Computed values

We ran r²SCAN on La₂AuO₄ (lanthanum gold oxide) (space group I4/mmm, tetragonal) and found that its mean Bader charge (La) is 2.13 e, its mean Bader charge (Au) is 0.73 e and its mean Bader charge (O) is -1.25 e.

We ran r²SCAN on intermetallic FeNiCu (space group Imm2, orthorhombic) and found that its permittivity at 633 nm (ε1) is -3.6 and its permittivity at 633 nm (ε2) is 25.

We ran r2SCAN+U on Ba2Cu2CrF12 (space group P-1) and found that its formation energy is -3.0 eV/atom.

We ran r2SCAN+rVV10 on FrCdAuS₂ (francium cadmium gold sulfide) (space group Cmme, orthorhombic) and found that its mean electron effective mass is 0.45 m_e.

We ran r²SCAN on Pb2Pa2S7 (space group Imm2) and found that its distance to the next valence band is 0.18 eV.

When Zn₂MnO₃ (zinc manganese oxide) (space group Cc, monoclinic) is calculated with r2SCAN+U, the elastic constant (C46) is -18.2 GPa.

When intermetallic HfCoZn₃ (space group P2₁/m, monoclinic) is calculated with r²SCAN, the interband ε2 (0.5 eV) is 91, the interband ε2 (0.75 eV) is 50, the interband ε2 (1 eV) is 44, the interband ε2 (1.25 eV) is 38, the interband ε2 (1.5 eV) is 30 and the interband ε2 (2 eV) is 24.

When PtBi₂Te (platinum bismuth telluride) (space group Pnma, orthorhombic) is calculated with r2SCAN+rVV10, the interband ε2 (0.5 eV) is 73, the interband ε2 (0.75 eV) is 57, the interband ε2 (1 eV) is 50, the interband ε2 (1.25 eV) is 46, the interband ε2 (1.5 eV) is 39 and the interband ε2 (2 eV) is 31.

We ran r2SCAN+rVV10 on Sr₅In₂As₆ (strontium indium arsenide) (space group Pbam, orthorhombic) and found that its distance to the next valence band is 0.00 eV.

When intermetallic FeSn₃ (space group I4₁/acd, tetragonal) is calculated with r²SCAN, the shear modulus is 35.1 GPa, the Young's modulus is 87.6 GPa, the Poisson ratio is 0.25, the density is 7.49 g/cm³, the hydrostatic bulk modulus is 58.2 GPa and the universal anisotropy index is 0.55.

When YNi4Rh (space group Cmmm) is calculated with r²SCAN, the shear modulus is 76.7 GPa, the Young's modulus is 199 GPa, the Poisson ratio is 0.30, the density is 8.46 g/cm³, the hydrostatic bulk modulus is 166 GPa and the universal anisotropy index is 0.12.

We ran HSE on Ni₂MnFe₃(PO₄)₆ (space group R3, rhombohedral) and found that its sizes of the largest moments within atomic spheres (Fe) is 4.04 μB, its sizes of the largest moments within atomic spheres (Mn) is 2.58 μB and its sizes of the largest moments within atomic spheres (Ni) is 1.78 μB.